Calculated properties

RPBE//rev-vdW-DF2 gives Rh(cod)Cp adsorbed on Rh(211) precovered with 7.9 NH per nm² (1.78 nm² cell, cod: 1,5-cyclooctadiene) (remark: the same calculation in rev-vdW-DF2 missed its lab check on clean surfaces) a formation energy (against Rh(cod)Cp(g)) of 0.50 eV.
r2SCAN molecular dynamics gives one impact of a neutral 5 eV H atom on F-Si(100)(2×1) with one Si-F bond on each dimer atom (normal incidence at 0 K, aimed 0.1 Å off the highest Si, the path missing an F 1.5 Å above the top by 0.59 Å and a top-level Si by 0.10 Å, z measured downward from the host's highest atom, negative above it) (remark: one trajectory, not a mean) a distance from the projectile to its nearest atom (at 13.9 fs) of 1.64 Å, a distance from the projectile to its nearest atom (at 16.7 fs) of 1.13 Å, a distance from the projectile to its nearest atom (at 30.9 fs) of 1.52 Å, a distance from the projectile to its nearest atom (at 47.2 fs) of 1.54 Å, a distance from the projectile to its nearest atom (at 66.8 fs) of 1.81 Å and a distance from the projectile to its nearest atom (at 86.2 fs) of 2.92 Å.
r2SCAN+rVV10 predicts that the etch step *Y + *OH + HCl(g) → *Y-Cl + H2O(g) (HCl turning OH into H2O; once the site has reacted with 1 HCl) on clean bixbyite Y<sub>2</sub>O<sub>3</sub>(111) surface (lateral cell size: 1.94 nm²) has a Y-Cl distance at the transition state (a bond that the reaction forms) of 3.21 Å, a O-H distance at the transition state (a bond that the reaction forms) of 1.44 Å, a Cl-H distance at the transition state (a bond that the reaction breaks) of 1.39 Å, a O-Y distance at the transition state (a bond that the reaction breaks, shortest of 3) of 2.41 Å and a O-Y distance at the transition state (a bond that the reaction breaks, longest of 3) of 2.88 Å.
rev-vdW-DF2 predicts that NH<sub>3</sub>(ads) → NH<sub>2</sub>(ads) + H(ads) on Ru(10-15) with 2.2 nm⁻² of preadsorbed trimethylenemethane (1.35 nm² cell, tmm: trimethylenemethane) (remark: this method missed its lab check on clean surfaces' barriers; the layer has a lower arrangement that the search missed; counts from the reactant's rearranged layer; the top may be too high, as its layer is in a higher form than the reactant's; the search may have missed a lower arrangement of the layer) has an energy of the transition state less that on the clean surface, both relative to the gas of 0.36 eV.
rev-vdW-DF2 predicts that O elimination from adsorbed MoO<sub>2</sub>(acac)2, giving MoO(acac)2* and O*, on Mo(321) at an Si precoverage of 5.4 nm⁻² (1.67 nm² cell, acac: acetylacetonate) (remark: this method missed its lab check on clean surfaces' barriers) has an activation barrier from the adsorbed reactant of 0.16 eV and an energy of the transition state relative to the gas-phase reactant of -3.85 eV.
r2SCAN+rVV10 gives tetragonal P42/nmc Hf<sub>0.5</sub>Zr<sub>0.5</sub>O<sub>2</sub> with Mg and Ta substituting 6.25% and 12.5% of the cations, respectively (cell and ions relaxed to zero stress, single Hf<sub>13</sub>Zr<sub>13</sub>Ta<sub>4</sub>Mg<sub>2</sub>O<sub>64</sub> SQS cell) (remark: this method missed its lab check; the tetragonal cell is distorted, and is tetragonal only on average) a mean static permittivity (at fixed strain) of 44.4, a lowest principal static permittivity (at fixed strain) of 19.2, a middle principal static permittivity (at fixed strain) of 47.3 and a highest principal static permittivity (at fixed strain) of 66.8.
B3LYP-D4/C-PCM predicts that In-O cleavage TS with OH⁻ in water, InCl<sub>2</sub>(H<sub>2</sub>O)-OIn(OH)<sub>2</sub>(H<sub>2</sub>O) cluster model of In<sub>2</sub>O<sub>3</sub> (3 further explicit waters, etchant at 1 mol/L, hydrolysis; at this point: In-O breaks) has a In-O distance (bond to the leaving group) of 3.058 Å and a magnitude of the imaginary frequency of 85 cm-1.
RPBE ΔSCF on r2SCAN+rVV10 geometries gives a Si atom (bonded to 4 I, and to Si of the surface) of intact adsorbed SiI4 on clean (010)-oriented NiSi surface (Pnma convention, b shorter than a and c) (at a coverage of 0.89/nm²) (remark: its lab check passed, but had no case like this; the thin slab distorts; the surface is metastable, as it has a lower form; partly dissociated, with a bond stretched by over 18%; at best metastable, as a reacted form is lower) a core-level Si 2p3/2 binding energy (from the Fermi level, calibrated to one measured line) of 100.74 eV and a core-level Si 2p3/2 binding-energy shift (relative to the substrate's own line) of 1.06 eV.
DFT (r2SCAN) gives the Fe<sub>Hf</sub> defect in hafnon (hafnium orthosilicate) (total spin moment of 6 μB in the 0 charge state and 5 μB in the -1 charge state) (remark: the spin is unsure; this method missed its lab check) a transition level above valence band (0/-1) of 0.12 eV and a transition level below conduction band (0/-1) of 5.87 eV.
r2SCAN with a full core hole gives the O atom (of those within 4 Å) whose 1s level changes most at an O vacancy (charge +2) in amorphous ternary oxide containing indium and zinc in a mole ratio of 1 to 2 (remark: such values missed their lab check; a learned potential made the glass; some sites aren't minima in HSE06; some sites include a lasting rearrangement of the glass) a shift of the centroid of the O K-edge absorption (relative to the same atom without the defect, mean over 31 sites) of -0.16 eV, a shift of the centroid of the O K-edge absorption (relative to the same atom without the defect, lowest of 31 sites) of -0.67 eV, a shift of the centroid of the O K-edge absorption (relative to the same atom without the defect, highest of 31 sites) of 0.17 eV, a scatter (1σ) of the shift of the centroid of the O K-edge absorption (over 31 sites) of 0.21 eV, a shift of the centroid of the O K-edge absorption (relative to the same atom without the defect, mean over the 3 sites where it's bonded to 2 In and 1 Zn) of 0.02 eV and a shift of the centroid of the O K-edge absorption (relative to the same atom without the defect, mean over the 8 sites where it's bonded to 2 In and 2 Zn) of -0.15 eV.
HISS gives O at an interstitial site in amorphous In-Ga-Zn oxide (In:Ga:Zn = 2:3:1 at. ratio) (site stable as a peroxide at charge 0, O coordinated by Ga (1.90 Å) and In (2.16 Å), its partner O by Ga (1.94 Å) and Zn (2.18 Å)) (remark: a learned potential made the glass; not checked against measurements, and a related check on crystals missed; a single hole may be bound too weakly; one site in one model; includes a lasting rearrangement of the glass) an effective correlation energy U of -1.17 eV.
harmonic transition-state theory on r2SCAN+rVV10//rev-vdW-DF2 gives Al(C<sub>2</sub>H<sub>5</sub>)<sub>2</sub>* + CuCl* -> Al(C<sub>2</sub>H<sub>5</sub>)<sub>2</sub>Cl* + Cu* on Al/Cu-terminated η2 CuAl (001) (lattice parameters b < c < a) (remark: the same calculation in rev-vdW-DF2 missed its lab check on barriers; the path's real top is probably higher; only an estimate, as no saddle converged) a log10 of the forward rate constant in s⁻¹ (200 °C, per site at unit coverages) of 5.1, a log10 of the forward rate constant in s⁻¹ (300 °C, per site at unit coverages) of 6.4, a log10 of the forward rate constant in s⁻¹ (400 °C, per site at unit coverages) of 7.4 and a log10 of the backward rate constant in s⁻¹ (300 °C, per site at unit coverages) of 7.8.
r2SCAN+rVV10 predicts that a gain peak (mostly the bend of OH bonded to Si; the higher in wavenumber of 2 such) in the infrared difference spectrum (after less before, reacting groups only, field normal to the surface, 20 cm-1 line width) of the step O-H* + SiMe3(NC4H8) → O-SiMe2(NC4H8)* + CH4 on OH-terminated α-cristobalite SiO<sub>2</sub>(101) with 4.9 single Si-OH groups per nm² (slab model with a cell area of 1.6 nm²) (remark: such values missed their lab check in r2SCAN+rVV10; the product may have lower forms) has a harmonic wavenumber of 1308 cm-1.
LAK on r2SCAN geometries predicts that an O atom (neighbours In at 2.04 Å (which has 5 O), In at 2.10 Å (5 O), In at 2.10 Å (5 O); 3.03 Å from the defect) at an O vacancy (charge +2; the missing O was bonded to 4 In and 1 Zn; nearest metals Zn at 2.3 Å, In at 2.4 Å, In at 2.4 Å, In at 2.5 Å and In at 2.8 Å) in amorphous ternary oxide containing indium and zinc in a mole ratio of 2 to 1 (remark: such values missed their lab check; a learned potential made the glass; includes a lasting rearrangement of the glass) has a quadrupole coupling C_Q of ¹⁷O of 3.58 MHz and a field-gradient asymmetry η of 0.25.
r2SCAN on r2SCAN+rVV10 geometries predicts that an I atom (in H2ISi; bonded to Si) of reacted SiH2I2 (split into H2ISi (on As) and I (on Ga)) on bare (110) face of GaAs (at a coverage of 0.74/nm²) (remark: other products may be lower) has a Bader charge of I (ground state) of -0.49 e, a Bader charge of I (with the core hole, counting its charge) of 0.09 e and an adsorbate's gain of Bader electrons with the core hole (which overstates the charge transfer) of 0.41.
DFT (r2SCAN) predicts that an O atom (neighbours Ga at 1.86 Å (which has 4 O), Zn at 1.92 Å (4 O), In at 2.16 Å (6 O); 2.36 Å from the defect) at interstitial H (charge -1; as H on metal; nearest metals Zn at 1.6 Å, Ga at 1.8 Å, Zn at 2.9 Å, Ga at 3.0 Å and Ga at 3.3 Å) in amorphous In-Ga-Zn oxide (In:Ga:Zn = 1:1:2) (remark: such values missed their lab check; a learned potential made the glass; usually not the lowest form at this charge; includes a lasting rearrangement of the glass) has a quadrupole coupling C_Q of ¹⁷O of 5.11 MHz and a field-gradient asymmetry η of 0.52.
DD-PBE0 on HSE06 geometries predicts that O<sub>C</sub>–Be<sub>C</sub> in diamond (carbon) (charge -1, spin 1/2, about Cs symmetry, nucleus: Be with 1 O at 1.62 Å and 3 C at 1.64 to 1.65 Å, part of the defect, 2.75 Å from the atom with the most spin) has an isotropic ⁹Be hyperfine coupling a of -0.21 MHz, an axial ⁹Be hyperfine coupling b (A∥ = a + 2b) of -0.52 MHz, a quadrupole coupling eQVzz/h of ⁹Be of 1.74 MHz and a net spin on the atom (in its Voronoi cell) of 0.002 electrons.
HSE06-D3(BJ)//r2SCAN+rVV10 predicts that the reaction ZrCp(NMe2)3 → Zr(C5H5)(NMe2)2* + NMe2* (dissociative adsorption) on bare β-Si3N4(0001) (computational cell spanning 1.50 nm^2) has a calculated gap of the thin slab with its surface states (before the step) of 3.77 eV, a highest occupied level of the slab (before the step, relative to vacuum) of -6.76 eV, a lowest unoccupied level of the slab (before the step, relative to vacuum) of -2.99 eV, a calculated gap of the thin slab with its surface states (at the transition state) of 2.00 eV and a calculated gap of the thin slab with its surface states (with the products adsorbed) of 2.47 eV.
DFT (LDA) predicts that a bilayer of α-In2Se3-type In2S3 (fourfold side down) on α-In2Se3-type In2S3 (fourfold side up) midway between AcBbA BcCaB and AcBbA CaAbC stacking (-4% in-plane biaxial strain, sites labeled bottom to top, uppercase for anions and lowercase for cations) (remark: not checked against measurements; a layer's own planes slip at some shifts, so it may keep its form only by symmetry) has an energy relative to AcBbA BcCaB stacking of 14.93 meV per unit cell and an interlayer spacing between the facing atomic planes of 3.021 Å.
ωB97M-V/SMD//B3LYP-D4 predicts that the aqueous cleavage of the Si-B bond of SiH2(OH)-BH3⁻ (a cluster model of boron-doped silicon) by OH⁻ with N(CH3)4⁺ (with 3 extra waters treated explicitly, 1 mol L⁻¹ preassembled etchant, direct pathway involving no adduct) (remark: this method missed its lab check) has a Gibbs energy of the reactant complex relative to the separated reactants (25 °C) of 8.4 kJ/mol, a Gibbs energy of the first transition state relative to the separated reactants (H transfer, 25 °C) of 142.0 kJ/mol, a Gibbs energy of the intermediate relative to the separated reactants (with the bond whole, 25 °C) of 61.6 kJ/mol, a Gibbs energy of the second transition state relative to the separated reactants (Si-O forms, Si-B breaks and 2 H transfers, 25 °C) of 105.4 kJ/mol and a Gibbs energy of the product complex relative to the separated reactants (25 °C) of -110.6 kJ/mol.
LDA on PBEsol geometries gives randomly placed W atoms on Rh sites in RhAl (Pm-3m) (11.8 per 100 lattice sites, or 24% of the Rh sites) a density of states at the Fermi level of 0.36 states/(eV atom).
HSE06 on r2SCAN+rVV10 geometries predicts that nitrogen-doped polar orthorhombic HfO<sub>2</sub> (space group Pca2_1), N on 3.12% of anion sites, compensating V_O on 1.56% of O sites (Hf<sub>32</sub>O<sub>61</sub>N<sub>2</sub> supercell of a (001) film at -2% biaxial strain, uniform switching path through Pbcm with oxygen crossing the cation planes) (remark: not checked against measurements) has a switching barrier of 174.9 meV per formula unit.
HISS gives Se on O's site in monoclinic ZrO2 (P21/c) (on the O site with 3 Zr neighbours at a mean 2.09 Å, net spin 0 μB at charge 0 and 1 μB at charge -1) a mass-weighted displacement ΔQ between the charge states (0/-1) of 1.82 amu^½ Å and a largest displacement of an atom between the charge states (0/-1) of 0.18 Å.
r2SCAN+rVV10 predicts that one O atom on free-standing graphene with a Stone-Thrower-Wales defect (at the saddle point for passage through the sheet) (remark: bonds of the sheet break open) has a net spin moment of 0.00 μB.
B3LYP-D4/C-PCM gives the second transition state in the aqueous cleavage of the Si-Si bond of SiF<sub>3</sub>-SiH<sub>2</sub>F (a cluster model of silicon) by F⁻ (3 further explicit waters, etchant at 1 mol/L, associative path; at this point: Si-O forms) a Si-Si distance (bond to the leaving group) of 2.340 Å, a magnitude of the imaginary frequency of 80 cm-1, a Si-O distance (forming bond) of 2.433 Å and an angle between the forming bond and the bond to the leaving group of 70 degrees.
ωB97X-D3(BJ) gives gas-phase WOCl<sub>4</sub> + CH<sub>3</sub>CH(CH<sub>3</sub>)OH ⟶ WO(CH<sub>3</sub>CH(CH<sub>3</sub>)O)Cl<sub>3</sub> + HCl a W-O distance (new bond in the first product) of 1.83 Å, a W-O Mayer bond order (new bond in the first product) of 1.23, a Hirshfeld charge on the W in the first product of 0.72 e, a H-Cl distance (new bond in the second product) of 1.28 Å and a H-Cl Mayer bond order (new bond in the second product) of 0.99.
r2SCAN+rVV10 predicts that a metal-ferroelectric-metal stack of (001)-oriented P4mm BaTiO<sub>3</sub> and Al(001) electrodes at zero bias (16 cation planes thick, ending in TiO2 below and BaO above, fcc Al strained to fit the film, started as one domain, polarized away from the top interface, planes counted from the interface that the polarization points away from) (remark: not checked against measurements; an electrode reconstructed) has an out-of-plane polar cation-anion offset in cation plane 13 of 0.02 Å, an out-of-plane polar cation-anion offset in cation plane 14 of -0.02 Å, an out-of-plane polar cation-anion offset in cation plane 15 of -0.04 Å and an out-of-plane polar cation-anion offset in cation plane 16 of -0.13 Å.
HISS gives a •As≡Ga2Al dangling bond with an added Cl, near the Al<sub>2</sub>O<sub>3</sub>/GaAs(001) interface with As termination (GaAs side of interface 2 with Al<sub>2</sub>O<sub>3</sub> (lower GaAs(001) face, As-terminated), distance 1.0 Å) (remark: one site in one model; the site was built around H, so may be tight; a lower structure may be missing; the passivant also bonds to other atoms; not checked against measurements) a binding energy (positive if bound) relative to a free Cl atom (Fermi level at the VBM of GaAs) of 0.88 eV, a binding energy (positive if bound) relative to a free Cl atom (Fermi level at mid-gap of GaAs) of 1.69 eV and a binding energy (positive if bound) relative to a free Cl atom (Fermi level at the CBM of GaAs) of 1.78 eV.
PBEsol ΔSCF on r2SCAN+rVV10 geometries gives a Sn atom (in C4H12N2Sn; bonded to 2 N, and to N of the surface) of reacted Sn(NMe2)4 (split into C4H12N2Sn (on Al and N), C2H6N (on Al and N) and C2H6N (on Al)) on bare (10-10) face of AlN (at a coverage of 0.59/nm²) (remark: not checked against measurements; other products may be lower) a core-level Sn 3d5/2 binding-energy shift (relative to Sn bonded to 4 N in gaseous Sn(NMe2)4) of -1.26 eV.
RPBE on r2SCAN geometries predicts that Co diffusion by exchange with a vacancy in tetragonal Ru<sub>2</sub>Al<sub>3</sub> (I4/mmm) (Al-site substitutional–vacancy pair, vacancy also on the Al site) (remark: not checked against measurements) has a solute-vacancy binding energy (positive if they attract) of 0.17 eV.
LAK on r2SCAN geometries predicts that cubic SrTiO3 (Pm-3m) with W on 6.25% of the Ti sites (1.0×10²¹ cm⁻³) (periodic array of neutral dopants, at the undoped r2SCAN lattice, no spin-orbit coupling) (remark: the same calculation in HSE06 missed its lab check) has a calculated change in the band gap (undoped host with as many electrons in jellium) of 0.181 eV, an optical effective mass (undoped host with as many electrons in jellium) of 0.824 m_e and a unscreened plasma energy (undoped host with as many electrons in jellium) of 1.87 eV.
r2SCAN+rVV10//rev-vdW-DF2 gives the reaction Cu(hfac)(cod)* → Cu(cod)* + hfac* on Al-terminated θ-CuAl2(001) precovered with 1.6 hfac per nm² (1.83 nm² cell, cod: 1,5-cyclooctadiene, hfac: hexafluoroacetylacetonate) (remark: the same calculation in rev-vdW-DF2 missed its lab check on clean surfaces' barriers; the surface itself rearranges; the layer rearranges into a higher form than its reference, and a lower one may exist; an adsorbed state may be short-lived; it may split as it lands; the barrier may be far too high, as the path may not begin at the reactant's lowest pose) an activation barrier from the adsorbed reactant of 0.99 eV.